Computed values

Within r2SCAN, V2MnSi6 (C222) is found to have a formation energy of -0.37 eV atom⁻¹.

cubic CuRhZrY (F-43m) was studied in r2SCAN, where its formation energy equals -0.45 eV atom⁻¹.

Within r2SCAN, orthorhombic GaPtV (Cmmm) is found to have a formation energy of -0.57 eV atom⁻¹.

monoclinic PbLi2I4 (C2/m) was studied in r²SCAN+rVV10, where its formation energy equals -1.07 eV atom⁻¹.

Within r²SCAN+rVV10, Rb3ScCl6 (Fm-3m) is found to have a formation energy of -2.38 eV atom⁻¹.

Within r2SCAN, orthorhombic AuCs3Si4 (Pmmn) is found to have a formation energy of -0.24 eV atom⁻¹.

Within r²SCAN+U, monoclinic Fe2BaF7 (P21/c) is found to have a formation energy of -3.11 eV atom⁻¹.

Y4Mg3Ir (P4/mmm) was studied in r2SCAN, where its formation energy equals -0.31 eV atom⁻¹.

Within r²SCAN+rVV10, monoclinic C17H18Br2N2O (C2/c) is found to have a formation energy of -0.06 eV atom⁻¹.

Within r2SCAN, KEuF4 (Pnma) is found to have a formation energy of -3.70 eV atom⁻¹.

Within r2SCAN, BiAlO3 (R-3c) is found to have a formation energy of -2.23 eV atom⁻¹.

Within r²SCAN+rVV10, monoclinic NpNiKSe3 (P21/m) is found to have a formation energy of -1.28 eV atom⁻¹.

Within r2SCAN, LiTl(BF4)2 (R-3) is found to have a formation energy of -3.00 eV atom⁻¹.

Within r2SCAN, monoclinic Pd3NiZrHf2As4 (Pm) is found to have a formation energy of -0.85 eV atom⁻¹.

Within r²SCAN+U, monoclinic WCaBO5 (C2/c) is found to have a formation energy of -2.65 eV atom⁻¹.

tetragonal Co2CrTi3 (P4/mmm) was studied in r2SCAN, where its formation energy equals -0.25 eV atom⁻¹.

Within r²SCAN+rVV10, monoclinic Rb5H4At (C2/m) is found to have a formation energy of -0.48 eV atom⁻¹.

Within r2SCAN, hexagonal Zr3Sc (P63/mmc) is found to have a formation energy of -0.01 eV atom⁻¹.

triclinic C12H12Cl4N2Pd (P-1) was studied in r²SCAN+rVV10, where its formation energy equals -0.21 eV atom⁻¹.

Within r²SCAN+rVV10, monoclinic Ba4GeBr4 (C2/m) is found to have a formation energy of -1.92 eV atom⁻¹.

Within r²SCAN+U, K4UNb3O12 (Im-3m) is found to have a formation energy of -2.91 eV atom⁻¹.

Within r²SCAN+rVV10, monoclinic TiPtS4 (P2/m) is found to have a formation energy of -0.90 eV atom⁻¹.

monoclinic Sn3Ga8Ba3 (C2/m) was studied in r2SCAN, where its formation energy equals -0.39 eV atom⁻¹.

Within r2SCAN, trigonal GaPd3Mg2 (P-3m1) is found to have a formation energy of -0.72 eV atom⁻¹.